First-principles data

Crystal & Space group & Theory & Remark & Result \\
\hline
triclinic MgZnCdGe3As6 & P1, no. 1 & DFT (PBEsol) & - & density of states within about 0.4 eV of the Fermi level 0.169 states/eV per atom; shear modulus (Hill average) 25.72 GPa; Young's modulus (Hill average) 67.56 GPa; highest zone-centre vibration of the computed cell 313.3 cm⁻¹; energy of mixing from MgZn2Ge3As6 and MgCd2Ge3As6 in the C2 structure 3.496 meV/atom; Poisson's ratio (Hill average) 0.314 \\
Sc6As2PSe3 & C2/m & DFT (PBEsol) & - & density of states within about 0.4 eV of the Fermi level 0.394 states/eV per atom; shear modulus (Hill average) 60.04 GPa; Young's modulus (Hill average) 148.9 GPa; highest zone-centre vibration of the computed cell 317.1 cm⁻¹; energy of mixing from Sc2AsSe and Sc2PSe in the P4/mmm structure -1.386 meV/atom; Poisson's ratio (Hill average) 0.240 \\
Mg4AgPt3Sb4 & P-43m & r2SCAN meta-GGA & doubtful & density of states within about 0.4 eV of the Fermi level 0.292 states/eV per atom; energy of mixing from MgPtSb and MgAgSb in the F-43m structure -11.06 meV/atom \\
monoclinic intermetallic MnIr3 & P2/m, no. 10 & r2SCAN meta-GGA & - & density of states within about 0.4 eV of the Fermi level 0.879 states/eV per atom; highest zone-centre vibration of the computed cell 244.9 cm⁻¹; largest spin moment on one atom 3.740 μB \\